Computed values

GW (G0W0@HSE06) predicts that Hf2ZrTiO8 in C2/m has a calculated band gap of 4.64 eV.
HSEsol+SOC predicts that PtLiRbF6 in P-31c has a calculated band gap of 4.74 eV.
SCAN+rVV10 gives Tl2Fe3B2 in Cmmm a calculated band gap of 0.00 eV.
vdW-DF2 gives SnPdTe3Se in P3m1 a calculated band gap of 0.00 eV.
DD-r²SCANH gives K2SnAs2 in Ibam a calculated band gap of 1.98 eV.
HSE06 gives Al3NiPt2Hf3 in P-62m a calculated band gap of 0.00 eV.
TPSS predicts that Pt3RuNb2Si4 in P-4m2 (P = 15 GPa) has a calculated band gap of 0.00 eV.
r2SCAN gives RuHfI6 in P-31m a calculated band gap of 1.44 eV.
HSE06 predicts that Ti2N2O in C2/m (on the lattice of Zr2N2O) has a calculated band gap of 2.07 eV.
PBEsol+D3(BJ) predicts that C14H8S6 in P2_1/c (P = 4 GPa) has a calculated band gap of 0.72 eV.
AM05 gives Sn2Pb3Si3 in Amm2 (-0.75% biaxial strain in the (001) plane) a calculated band gap of 0.00 eV.
r2SCAN predicts that Si3Se4 in C2/m has a calculated band gap of 0.00 eV.
HSE06 predicts that MoSr3O6 in C2/m has a calculated band gap of 3.66 eV.
HSE06+D3(BJ) gives C14H14N4O6 in P-1 a calculated band gap of 3.45 eV.
r²SCAN+rVV10 gives C8H4N2Se2 in P2_1/c (at the lattice parameters of C8H4N2S2) a calculated band gap of 2.96 eV.
HSE06 gives Cu3Ge in Pm-3m ([001], [110] shear strain component = +2.25%) a calculated band gap of 0.00 eV.
PBEsol0 gives Al2TeO6 in P-31m a calculated band gap of 4.47 eV.
MS-B86bl gives Al6ScMg in P4/mmm (-1% biaxial strain parallel to (001)) a calculated band gap of 0.00 eV.
mBEEF gives C26H8Br2F14N2O4 in P-1 a calculated band gap of 2.04 eV.
LAK predicts that Ta2ZnO6 in C2 (+2.4% biaxial strain parallel to (001)) has a calculated band gap of 4.26 eV. As measured, unstrained Ta2ZnO6 (Pbcn) has a band gap of 4.36 eV.
GW (G0W0@PBE) gives BiTiBaNaO6 in F-43m ((001) biaxial strain, ε_∥ = +1%, ε_⊥ = 0) a calculated band gap of 2.23 eV.
HSE06 gives Zr3HfLi2N6 in Cm (P = 2 GPa) a calculated band gap of 2.80 eV.
HSE06 gives AlCd2AgS4 in I-42m a calculated band gap of 2.50 eV.
HSE06 gives Al3BAs3Sb in Amm2 (under uniaxial strain of -2% in the [001] direction) a calculated band gap of 1.42 eV.
PBEsol predicts that Sn3Co2 in P-4c2 (-2% biaxial strain parallel to (001)) has a calculated band gap of 0.00 eV.
PBEsol+D3(BJ) predicts that Cd4SSe3 in Pmm2 has a calculated band gap of 0.51 eV.
BEEF-vdW gives Pt4Co2Ni2Fe in Cm a calculated band gap of 0.00 eV.
Hartree-Fock predicts that C5H5FAtN in P2_1/m has a calculated band gap of 9.02 eV.
mTASK gives GaSc3In2N6 in Pm a calculated band gap of 2.25 eV.
r2SCAN gives Cu5PtCo in R3m (-1.2% biaxial strain parallel to (0001)) a calculated band gap of 0.00 eV.
r2SCAN gives PtNiTe10 in C2/m (-2% biaxial strain parallel to (001)) a calculated band gap of 0.00 eV.
PBEsol predicts that KScC2O6 in R-3 (on the lattice of KTlC2O6) has a calculated band gap of 3.74 eV.